First-principles data

crystal, space group, theory, frequency of the strongest IR mode [cm^-1], absolute infrared intensity of the most intense band [km/mol], infrared intensity sum [km/mol], highest polar longitudinal optical phonon frequency [cm^-1]
KVS2O8, C2/m, r2SCAN+U and HSE06, 973, 3109, 9634, 1297
cobalt pyroborate (Co2B2O5), P-1, r2SCAN+U and HSE06, 1380, 2294, 7509, 1545
ZrSeS2, P21/m, r2SCAN+rVV10 and r2SCAN, 239, 533, 836, 530
ZnK2Si2O6, C2221, r2SCAN, 990, 1134, 5966, 1079
PrBa2SbO6, R-3, r2SCAN, 594, 2145, 8514, 693
La2SeSF2, P4mm, r2SCAN, 184, 881, 2602, 387
KSbP2Se6, P21, r2SCAN+rVV10 and r2SCAN, 517, 407, 2125, 529
InCdAsS, R3m, r2SCAN+rVV10 and r2SCAN, 215, 562, 1136, 314